an O vacancy holding one H in amorphous In-W-Zn oxide (In:W:Zn = 3:1:2) / r2SCAN (remark: a learned potential made the glass; not checked against measurements) / standard deviation over sites of the reaction energy per H for filling the vacancy from H2 gas, charge state 0 empty and +1 filled, Fermi level at the CBM: 0.29 eV / standard deviation over sites of the reaction energy per H for filling the vacancy from H2 gas, charge state +2 empty and +1 filled, Fermi level at the CBM: 0.54 eV